{"formula": "HfNa2Se2S", "sg": "C2/m", "xc": "r²SCAN shifted to the HSE06 gap", "long-wavelength limit of the optical refractive index n_∞": 2.45, "clamped-ion dielectric permittivity ε(∞)": 6.01, "n at 589 nm": 2.67, "optical birefringence (λ → ∞)": 0.160, "birefringence (λ = 589 nm)": 0.247, "lowest photon energy with direct absorption coefficient α_dir ≥ 1 μm⁻¹ [eV]": 2.93}
{"formula": "MnSiF6", "sg": "P21/c", "xc": "r²SCAN+U shifted to the HSE06 gap", "long-wavelength limit of the optical refractive index n_∞": 1.40, "clamped-ion dielectric permittivity ε(∞)": 1.96, "n at 589 nm": 1.41, "optical birefringence (λ → ∞)": 0.001, "birefringence (λ = 589 nm)": 0.001, "Abbe number (ν_d)": 110}